DFT results

At the r²SCAN ΔSCF level, a Hf atom (bonded to 7 O at 2.17 to 2.32 Å and 1 N at 2.39 Å; 2.7 Å into the amorphous HfO2 from the electrode's outer plane) in a stack of HfO2 (amorphous) contacted on both sides by TaN(001) (remark: atoms' shifts narrowly missed their lab check; one small model of the interface; the oxide's binding energies are probably too high) shows an offset of the solid's Fermi-referenced Hf 4f binding energy from the vacuum-referenced Hf 4f ionization energy of gaseous HfF4 of -8.70 eV. According to r²SCAN ΔSCF, a Hf atom (bonded to 5 O at 2.00 to 2.13 Å and 2 N at 2.19 to 2.62 Å; bonded to the added N; 2.7 Å into the monoclinic HfO2(010) from the electrode's outer plane) at interstitial N (2.1 Å into the monoclinic HfO2(010) from the electrode's outer plane) in a stack of monoclinic HfO2(010) between TiN(001) electrodes (remark: atoms' shifts narrowly missed their lab check; one small model of the interface; the stack has a lower, rebuilt form; includes a wider rearrangement of the stack; atoms move off their sites; a final state screened by an electron from the metal, up to 1 eV under the poorly screened one; the oxide's binding energies are probably too high) has an offset of the solid's Fermi-referenced Hf 4f binding energy from the vacuum-referenced Hf 4f ionization energy of gaseous HfF4 of -8.95 eV. At the PBEsol ΔSCF on HSE06+D3(BJ) geometries level, the mean line of the regular Hf atoms inside the amorphous HfO2 in a stack of amorphous HfO2 on monolayer WSe2 (remark: one small model of the interface) shows a difference of the Hf 4f binding energy from that of gaseous HfF4 (the solid's counted from the valence band maximum of monolayer WSe2, and the gas's from the vacuum level) of -8.93 eV. At the HSE06 ΔSCF level, the mean line of the regular Hf atoms inside the monoclinic HfO2 in a stack of monoclinic HfO2(001) on amorphous SiO2 (remark: one small model of the interface) shows a difference of the Hf 4f binding energy from that of gaseous HfF4 (the solid's counted from the valence band maximum of monoclinic HfO2, and the gas's from the vacuum level) of -11.63 eV. At the PBEsol ΔSCF on r²SCAN geometries level, a Hf atom (bonded to 5 O at 1.98 to 2.25 Å; 2.7 Å into the monoclinic HfO2(001) from the electrode's outer plane) in a stack of Ti3AlC(001)/monoclinic HfO2(001)/Ti3AlC(001) (remark: atoms' shifts narrowly missed their lab check; one small model of the interface; the stack's own moments are left out; a final state screened by an electron from the metal, up to 1 eV under the poorly screened one; the oxide's binding energies are probably too high) shows an offset of the solid's Fermi-referenced Hf 4f binding energy from the vacuum-referenced Hf 4f ionization energy of gaseous HfF4 of -8.99 eV. At the HSE06 ΔSCF level, the mean line of the regular Hf atoms inside the amorphous HfO2 in a stack of amorphous HfO2 on an amorphous InGaZn4O7 substrate (remark: one small model of the interface) shows a Hf 4f BE shift with respect to HfF4 vapour (energy zero: a-InGaZn4O7 valence band maximum for the solid, vacuum level for the vapour) of -11.64 eV. According to PBEsol ΔSCF on r²SCAN geometries, a Hf atom (bonded to 6 O at 2.05 to 2.20 Å and 1 Mo at 3.52 Å; 2.7 Å into the monoclinic HfO2(010) from the electrode's outer plane) in a stack of Mo(110)/m-HfO2(010)/Mo(110) stack with 5.6 extra O atoms per nm² (remark: atoms' shifts narrowly missed their lab check; one small model of the interface; a final state screened by an electron from the metal, up to 1 eV under the poorly screened one; the oxide's binding energies are probably too high) has an offset of the solid's Fermi-referenced Hf 4f binding energy from the vacuum-referenced Hf 4f ionization energy of gaseous HfF4 of -8.79 eV. At the r²SCAN ΔSCF level, the mean line of the regular Hf atoms 3 to 5.5 Å from the metal in the amorphous HfO2 in a stack of a-HfO2 between platinum (111) contacts (remark: one small model of the interface; the stack has a lower, rebuilt form; the oxide's binding energies are probably too high) shows an offset of the solid's Fermi-referenced Hf 4f binding energy from the vacuum-referenced Hf 4f ionization energy of gaseous HfF4 of -9.29 eV. According to PBEsol ΔSCF on r²SCAN geometries, a Hf atom (bonded to 5 O at 2.05 to 2.15 Å and 1 F at 2.17 Å; bonded to the added F; 3.0 Å into the orthorhombic Hf0.5Zr0.5O2 from the electrode's outer plane that the polarization points towards) at F on O's site (2.0 Å into the orthorhombic Hf0.5Zr0.5O2 from the electrode's outer plane that the polarization points towards) in a stack of orthorhombic Hf0.5Zr0.5O2 sandwiched between two TiN(111) electrodes with 5.6 extra O/nm² (remark: atoms' shifts narrowly missed their lab check; one small model of the interface; the oxide has a head-to-head domain wall; a final state screened by an electron from the metal, up to 1 eV under the poorly screened one; the oxide's binding energies are probably too high) has an offset of the solid's Fermi-referenced Hf 4f binding energy from the vacuum-referenced Hf 4f ionization energy of gaseous HfF4 of -8.70 eV. According to r²SCAN ΔSCF, a Hf atom (bonded to 6 O at 1.99 to 2.31 Å; 3.1 Å into the monoclinic HfO2(010) from the electrode's outer plane) in a stack of monoclinic HfO2(010) between W(110) electrodes (remark: atoms' shifts narrowly missed their lab check; one small model of the interface; a final state screened by an electron from the metal, up to 1 eV under the poorly screened one; the oxide's binding energies are probably too high) has an offset of the solid's Fermi-referenced Hf 4f binding energy from the vacuum-referenced Hf 4f ionization energy of gaseous HfF4 of -8.85 eV. According to r²SCAN ΔSCF, a Hf atom (bonded to 6 O at 2.07 to 2.21 Å and 1 W at 3.67 Å; 2.5 Å into the orthorhombic Hf0.5Zr0.5O2 from the electrode's outer plane that the polarization points towards) in a stack of W(001)/Hf0.5Zr0.5O2/W(001) heterostructure with Hf0.5Zr0.5O2 in the orthorhombic phase (remark: atoms' shifts narrowly missed their lab check; one small model of the interface; a final state screened by an electron from the metal, up to 1 eV under the poorly screened one; the oxide's binding energies are probably too high) has an offset of the solid's Fermi-referenced Hf 4f binding energy from the vacuum-referenced Hf 4f ionization energy of gaseous HfF4 of -8.73 eV. According to PBEsol ΔSCF on HSE06+D3(BJ) geometries, the mean line of the regular Hf atoms inside the amorphous HfO2 in a stack of amorphous HfO2 on monolayer MoS2 (remark: one small model of the interface) has a difference of the Hf 4f binding energy from that of gaseous HfF4 (the solid's counted from the valence band maximum of monolayer MoS2, and the gas's from the vacuum level) of -10.14 eV.